compound & theory & remark & log10(k′/s⁻¹), with k′ the pseudo-first-order rate constant at 100 Pa co-reactant and 200 °C & log10(k′/s⁻¹), with k′ the pseudo-first-order rate constant at 100 Pa co-reactant and 300 °C & log10(k′/s⁻¹), with k′ the pseudo-first-order rate constant at 100 Pa co-reactant and 400 °C \\
\hline
gas-phase reaction ReF6 + NH3 → ReF5(NH2) + HF & transition-state theory on ωB97M(2)//PBE0-D3(BJ) & not checked against measurements; spin-orbit coupling is treated only roughly; the barrier from the reactants' complex may be much higher & -5.5 & -4.2 & -3.2 \\
gas-phase reaction SiH2Br2 + H2O → SiH2Br(OH) + HBr & transition-state theory on CCSD(T)//PBE0-D3(BJ) & not checked against measurements; the barrier from the reactants' complex may be much higher & -3.6 & -2.5 & -1.7 \\